1. amorphous Ga-Zn oxide (Ga:Zn = 2:1), O atom (bonded to 2 Ga and 1 Zn; to 2 Ga and 2 Zn without the defect; 2.86 Å from the defect) at an O vacancy (charge +2; the missing O was bonded to 2 Ga and 1 Zn; nearest metals Ga at 2.0 Å, Ga at 2.3 Å, Zn at 2.5 Å, Ga at 3.1 Å and Ga at 3.4 Å): HSE06 on r²SCAN geometries (remark: such values missed their lab check; a learned potential made the glass; includes a lasting rearrangement of the glass) quadrupole coupling C_Q of ¹⁷O 5.05 MHz
2. amorphous multicomponent oxide with In, Ga and Zn cations in a mole ratio of 3:1:1, O atom (bonded to 2 In and 1 Ga; 3.55 Å from the defect) at an O vacancy (charge +2; the missing O was bonded to 2 In and 1 Ga; nearest metals Ga at 2.1 Å, In at 2.2 Å, In at 2.3 Å, In at 3.2 Å and Zn at 3.3 Å): DFT (r2SCAN) (remark: such values missed their lab check; a learned potential made the glass; includes a lasting rearrangement of the glass) quadrupole coupling C_Q of ¹⁷O 6.21 MHz, field-gradient asymmetry η 0.63
3. amorphous Ga-Zn oxide (Ga:Zn = 5:1), O atom (bonded to 2 Ga and 1 Zn; 3.10 Å from the defect) at interstitial H (charge -1; as H on metal; nearest metals Ga at 1.6 Å, Zn at 2.2 Å, Zn at 2.8 Å, Ga at 2.9 Å and Ga at 3.0 Å): DFT (r2SCAN) (remark: such values missed their lab check; a learned potential made the glass; usually not the lowest form at this charge) quadrupole coupling C_Q of ¹⁷O 5.82 MHz, field-gradient asymmetry η 0.50
4. amorphous multicomponent oxide with In, Ga and Zn cations in a mole ratio of 1:4:1, O atom (bonded to 2 Ga and 1 Zn at 1.82 to 1.94 Å), defect-free, melt-quenched sample 7: r²SCAN with semicore states (remark: such values missed their lab check; a learned potential made the glass) quadrupole coupling C_Q of ¹⁷O 5.66 MHz
5. amorphous In-Ga-O with In:Ga = 1:2, O atom (bonded to 1 In and 2 Ga; 3.89 Å from the defect) at interstitial H (charge +1; as a hydroxyl; nearest metals Ga at 2.6 Å, Ga at 2.6 Å, Ga at 2.7 Å, Ga at 3.1 Å and In at 3.3 Å): LAK on r²SCAN geometries (remark: such values missed their lab check; a learned potential made the glass; includes a lasting rearrangement of the glass) quadrupole coupling C_Q of ¹⁷O 4.80 MHz
6. amorphous In-Ga-O with In:Ga = 1:5, O atom (bonded to 1 In and 2 Ga; 3.99 Å from the defect) at an O vacancy (charge +2; the missing O was bonded to 3 Ga; nearest metals Ga at 1.8 Å, Ga at 1.9 Å, Ga at 3.3 Å, Ga at 3.5 Å and Ga at 3.6 Å): LAK on r²SCAN geometries (remark: such values missed their lab check; a learned potential made the glass; includes a lasting rearrangement of the glass) quadrupole coupling C_Q of ¹⁷O 5.12 MHz
7. amorphous multicomponent oxide with In, Ga and Zn cations in a mole ratio of 1:3:6, O atom (bonded to 2 Ga and 1 Zn at 1.82 to 2.02 Å), defect-free, melt-quenched sample 8: r²SCAN with semicore states (remark: such values missed their lab check; a learned potential made the glass) quadrupole coupling C_Q of ¹⁷O 5.79 MHz
8. amorphous multicomponent oxide with In, Ga and Zn cations in a mole ratio of 2:3:1, O atom (bonded to 1 In, 1 Ga and 1 Zn; 2.79 Å from the defect) at an O vacancy holding one H (charge +1; as H on metal; the missing O was bonded to 3 In; nearest metals In at 2.0 Å, In at 2.1 Å, In at 2.4 Å, Ga at 3.1 Å and Zn at 3.3 Å): HSE06 on r²SCAN geometries (remark: such values missed their lab check; a learned potential made the glass) quadrupole coupling C_Q of ¹⁷O 5.56 MHz
9. amorphous Ga-Zn-O with Ga:Zn = 1:1, O atom (bonded to 2 Ga and 1 Zn; 3.19 Å from the defect) at interstitial H (charge +1; as a hydroxyl; nearest metals Zn at 2.4 Å, Ga at 2.4 Å, Zn at 2.4 Å, Ga at 2.6 Å and Zn at 3.0 Å): LAK on r²SCAN geometries (remark: such values missed their lab check; a learned potential made the glass) quadrupole coupling C_Q of ¹⁷O 4.34 MHz
10. amorphous In-Zn-O with In:Zn = 2:1, O atom (bonded to 4 In at 2.07 to 2.52 Å), defect-free, melt-quenched sample 5: LAK on r²SCAN geometries (remark: such values missed their lab check; a learned potential made the glass; the sign means little, as η is near 1) quadrupole coupling C_Q of ¹⁷O -3.34 MHz
11. amorphous In-Ga-O with In:Ga = 2:1, O atom (bonded to 2 In and 1 Ga; 3.27 Å from the defect) at interstitial H (charge -1; as a hydroxyl; nearest metals In at 2.5 Å, Ga at 2.7 Å, In at 2.8 Å, In at 2.8 Å and Ga at 2.9 Å): LAK on r²SCAN geometries (remark: such values missed their lab check; a learned potential made the glass; it may ionize in a larger cell; metals trap two of the electrons, and in HSE06 such forms are almost never as stable as charge +1; includes a lasting rearrangement of the glass) quadrupole coupling C_Q of ¹⁷O 3.82 MHz
12. amorphous multicomponent oxide with In, Ga and Zn cations in a mole ratio of 3:2:1, O atom (bonded to 2 In and 1 Ga at 1.80 to 2.26 Å), defect-free, melt-quenched sample 6: r²SCAN with semicore states (remark: such values missed their lab check; a learned potential made the glass) quadrupole coupling C_Q of ¹⁷O 5.33 MHz
13. amorphous In-Zn-O with In:Zn = 5:1, O atom (bonded to 4 In at 2.07 to 2.31 Å), defect-free, melt-quenched sample 6: r²SCAN with semicore states (remark: such values missed their lab check; a learned potential made the glass) quadrupole coupling C_Q of ¹⁷O -2.15 MHz
14. amorphous Ga2O3, O atom (bonded to 3 Ga; 2.96 Å from the defect) at an O vacancy holding two H (charge +2; as one H on metal and a hydroxyl; the missing O was bonded to 3 Ga; nearest metals Ga at 1.8 Å, Ga at 1.9 Å, Ga at 2.3 Å, Ga at 3.0 Å and Ga at 3.7 Å): LAK on r²SCAN geometries (remark: such values missed their lab check; a learned potential made the glass) quadrupole coupling C_Q of ¹⁷O 5.95 MHz